DFT results

compound  symmetry  case  measured  theory  remark  top zone-centre optical mode [cm^-1]
Cu3PS4  Pmn21  -1% biaxial strain in the (010) plane  unstrained Cu3PS4 (Pmn21): highest zone-centre phonon = 539 cm⁻¹ (298 K, A' mode, IR and Raman)  DFT-PBEsol  without LO-TO splitting  498
Ba2HfZrO6  Fm-3m, #225  -1% biaxial strain in the (001) plane  -  BEEF-vdW  without LO-TO splitting  797
Cd2MnTe3  P6_3mc, #186  -  -  DFT-PBEsol  not the ground state; without LO-TO splitting  198
chloromagnesite (MgCl2)  -  +5.4% shear strain between [1-100] and [11-20]  -  optPBE-vdW  without LO-TO splitting  342